vdW-DF2 predicts that tetragonal PTO in P4mm ((001) plane strained biaxially by +2%) has a hole conductivity effective mass (directional harmonic mean) of 0.518 mₑ.
Experimentally, ZrN (Fm-3m) has a formation enthalpy of -365.5 kJ/mol (298 K). PBEsol+SOC predicts that B1 zirconium nitride has an E_f of -1.97 eV atom⁻¹.